Simulation summary

- Si on C's site near the interface of nitrided SiO2 on the polar faces of 4H-SiC, 3.1 Å into the 4H-SiC from interface 2, the C face, (000-1), of 4H-SiC against nitrided SiO2, at a site bonded to 4 Si: DFT-HSE06 (remark: one site in one model; includes a wider rearrangement of the stack; not converged with the cell's size; this method missed its lab check; includes rebonding) 1D configuration coordinate offset ΔQ, charge states +4/+1 8.9 amu^½ Å
- monoclinic hafnium oxide, hydrogen interstitial adjacent to a tantalum atom occupying a hafnium lattice site, spin magnetic moments of 1 and 2 μB in charge states -1 and -2, respectively, metastable in charge state -1: DFT-r2SCAN (remark: the pair isn't bound at some charges) mass-weighted lattice relaxation ΔQ between the -1 and -2 charge states 1.81 amu^½ Å, largest atom displacement on changing charge state, -1/-2 0.14 Å
- 3C-silicon carbide, zinc atom occupying a silicon lattice site, N↑ − N↓ equivalent to 1 μB at q = -1 and 0 μB at q = -2: DFT-r2SCAN mass-weighted lattice relaxation ΔQ between the -1 and -2 charge states 0.86 amu^½ Å, largest atom displacement on changing charge state, -1/-2 0.08 Å
- zincite (zinc oxide), zinc vacancy adjacent to a fluorine atom occupying an oxygen lattice site, N↑ − N↓ equivalent to 2 μB at q = +1 and 1 μB at q = 0: DFT-r2SCAN (remark: one charge would lose its carrier to a band; depends on the cell's size) mass-weighted lattice relaxation ΔQ between the +1 and 0 charge states 0.75 amu^½ Å, largest atom displacement on changing charge state, +1/0 0.05 Å
- anatase TiO2 (I41/amd), Sn on Ti's site, net spin 1 μB at charge +1 and 0 μB at charge 0: DFT-HSE06 mass-weighted lattice relaxation ΔQ between the +1 and 0 charge states 2.39 amu^½ Å, largest atom displacement on changing charge state, +1/0 0.18 Å
- diamond cubic Si (Fd-3m), S on Si's site next to S on Si's site, net spin 0 μB at charge +2 and 1 μB at charge +1: HISS mass-weighted lattice relaxation ΔQ between the +2 and +1 charge states 0.50 amu^½ Å, largest atom displacement on changing charge state, +2/+1 0.02 Å
- HfZrO4 (HZO) (#7), silicon atom occupying a hafnium lattice site, spin magnetic moments of 0 and 1 μB in charge states 0 and -1, respectively, metastable in charge state -1: DFT-HSE06 (remark: it has rearranged away from the named sites) mass-weighted lattice relaxation ΔQ between the 0 and -1 charge states 2.16 amu^½ Å, largest atom displacement on changing charge state, 0/-1 0.20 Å
- HfSiO4 (I41/amd), N on O's site, net spin 0 μB at charge +5 and 1 μB at charge +4, in a metastable form at charge +4: DD-r²SCAN (remark: it has rearranged away from the named sites; the same atoms are lower as another defect; an unsure charge correction) mass-weighted lattice relaxation ΔQ between the +5 and +4 charge states 10.17 amu^½ Å, largest atom displacement on changing charge state, +5/+4 1.31 Å
- β-Si3N4 (P63/m), interstitial H next to interstitial H, net spin 1 μB at charge -1 and 0 μB at charge -2, in a metastable form at charge -1: DD-r²SCAN (remark: one charge is never the lowest (negative U); the pair isn't bound at some charges) mass-weighted lattice relaxation ΔQ between the -1 and -2 charge states 1.42 amu^½ Å, largest atom displacement on changing charge state, -1/-2 0.31 Å
- O vacancy near the interface of HfO2 on SiO2 on Si(110), 0.3 Å into a-SiO2 from interface 2 (first SiO2-HfO2 interface), site bonded to 1 Hf and 1 Si: DFT-HSE06 (remark: one site in one model; one charge is only metastable; includes a wider rearrangement of the stack; not converged with the cell's size; this method missed its lab check; includes rebonding) 1D configuration coordinate offset ΔQ, charge states +2/0 25.6 amu^½ Å
- wurtzite gallium nitride (#186), zinc atom occupying a gallium lattice site adjacent to a beryllium atom occupying a gallium lattice site, N↑ − N↓ equivalent to 0 μB at q = 0 and 1 μB at q = -1: DD-r²SCAN (remark: one charge is never the lowest (negative U)) mass-weighted lattice relaxation ΔQ between the 0 and -1 charge states 5.24 amu^½ Å, largest atom displacement on changing charge state, 0/-1 0.71 Å
- wurtzite aluminum nitride, vanadium atom occupying an aluminum lattice site, N↑ − N↓ equivalent to 1 μB at q = +1 and 2 μB at q = 0: DFT-HSE06 mass-weighted lattice relaxation ΔQ between the +1 and 0 charge states 0.87 amu^½ Å, largest atom displacement on changing charge state, +1/0 0.09 Å
- h-boron nitride (#194), boron vacancy, spin magnetic moments of 1 and 0 μB in charge states -2 and -3, respectively, metastable in charge state -3: DFT-r2SCAN (remark: an unsure charge correction) mass-weighted lattice relaxation ΔQ between the -2 and -3 charge states 2.43 amu^½ Å, largest atom displacement on changing charge state, -2/-3 0.38 Å
- O vacancy near the interface of amorphous SiO2 on monolayer MoS2, distance to interface 1 = 4.1 Å, in a-SiO2, Si coordination number 2: HSE06+D3(BJ) (remark: one site in one model; a metastable level; includes a wider rearrangement of the stack; this method missed its lab check; includes rebonding) 1D configuration coordinate offset ΔQ, charge states +2/+1 11.9 amu^½ Å
- H interstitial near the Ge(001) interface with Al2O3, Al2O3 on the lower Ge(001) face, interface 2, 7.0 Å into the Ge, bonded to 2 Ge for q = +1, to 1 Ge for q = -1: DFT-HSE06 (remark: one site in one model; a metastable level; this method missed its lab check; includes rebonding) 1D configuration coordinate offset ΔQ, charge states 0/-1 9.9 amu^½ Å
- rutile germanium dioxide, tantalum atom occupying a germanium lattice site, N↑ − N↓ equivalent to 0 μB at q = +1 and 1 μB at q = 0: DFT-HSE06 mass-weighted lattice relaxation ΔQ between the +1 and 0 charge states 1.02 amu^½ Å, largest atom displacement on changing charge state, +1/0 0.06 Å
- Hf-site In near the a-HfO2/a-In3GaZn2O8 interface, distance to interface 2 = 1.2 Å, in a-HfO2, O coordination number 6: DFT-HSE06 (remark: one site in one model; involves a charge at which the stack's own anions bond to each other; this method missed its lab check; includes rebonding) 1D configuration coordinate offset ΔQ, charge states +1/-1 17.6 amu^½ Å
- 2H-tungsten diselenide (#194), phosphorus atom occupying a selenium lattice site, N↑ − N↓ equivalent to 1 μB at q = 0 and 0 μB at q = -1: DFT-r2SCAN (remark: depends on the cell's size) mass-weighted lattice relaxation ΔQ between the 0 and -1 charge states 0.73 amu^½ Å, largest atom displacement on changing charge state, 0/-1 0.03 Å
- an O vacancy near the interface of orthorhombic HfO2(100) on amorphous Al2O3, 3.9 Å into the amorphous Al2O3 from interface 2, at a site bonded to 3 Al: DFT-HSE06 (remark: one site in one model; a nearby site is lower; a lower state of another sort isn't counted; includes a wider rearrangement of the stack; not converged with the cell's size; a lower structure may be missing; this method missed its lab check; includes rebonding) 1D configuration coordinate offset ΔQ, charge states +2/0 14.8 amu^½ Å
- molybdenite (molybdenum disulfide) (#194), fluorine atom occupying a sulfur lattice site, N↑ − N↓ equivalent to 0 μB at q = +1 and 1 μB at q = 0: DFT-r2SCAN mass-weighted lattice relaxation ΔQ between the +1 and 0 charge states 2.20 amu^½ Å, largest atom displacement on changing charge state, +1/0 0.30 Å
- monoclinic ZrO2 (P21/c), Pt on Zr's site, net spin 2 μB at charge +2 and 1 μB at charge +1: DFT-r2SCAN (remark: the same atoms are lower as another defect; one charge would lose its carrier to a band) mass-weighted lattice relaxation ΔQ between the +2 and +1 charge states 1.23 amu^½ Å, largest atom displacement on changing charge state, +2/+1 0.08 Å
- α-alumina (#167), arsenic atom occupying an oxygen lattice site, N↑ − N↓ equivalent to 0 μB at q = +5 and 1 μB at q = +4: DFT-HSE06 (remark: it has rearranged away from the named sites; an unsure charge correction) mass-weighted lattice relaxation ΔQ between the +5 and +4 charge states 1.71 amu^½ Å, largest atom displacement on changing charge state, +5/+4 0.14 Å
- V_O near the Al2O3/Si(001) interface, 6.7 Å into amorphous Al2O3 from interface 2, the lower (001) face of Si against Al2O3, site bonded to 3 Al: DFT-HSE06 (remark: one site in one model; a lower structure may be missing; this method missed its lab check; includes rebonding) 1D configuration coordinate offset ΔQ, charge states +2/+1 6.2 amu^½ Å
- cubic diamond (carbon), manganese at a substitutional site, N↑ − N↓ equivalent to 2 μB at q = +1 and 1 μB at q = 0: HISS mass-weighted lattice relaxation ΔQ between the +1 and 0 charge states 0.19 amu^½ Å, largest atom displacement on changing charge state, +1/0 0.02 Å